M11-L predicts that Cd3Se2Te (C2, #5) has a calculated minimum direct band gap of 1.087 eV.
DFT-LDA gives SrAs2O6 (P-31m, #162) a calculated minimum direct band gap of 3.573 eV.
HSE06 hybrid DFT predicts that In4AlN5 (Imm2, #44) (+2.4% uniaxial strain along [010]) has a calculated minimum direct band gap of 1.045 eV, a strain energy of 4.691 meV atom⁻¹ and a σ (uniaxial, tension positive) of 4.340 GPa.
r2SCAN meta-GGA predicts that GeSi4C5 (I-4m2, #119) has a calculated minimum direct band gap of 1.946 eV.
GW (G₀W₀@HSE06) gives B2AsSb (R3m, #160) (+3% uniaxial strain along [1-100], other dimensions held) a calculated minimum direct band gap of 1.913 eV.
HSE06 hybrid DFT predicts that HfPt2S4Se2 (P-3m1, #164) has a calculated minimum direct band gap of 1.722 eV.
PBE0@PBE predicts that CaCP2 (R-3m) has a calculated minimum direct band gap of 2.170 eV.
HLE17 gives In2GaAl2P5 (R3m) (at 1 GPa) a calculated minimum direct band gap of 1.525 eV.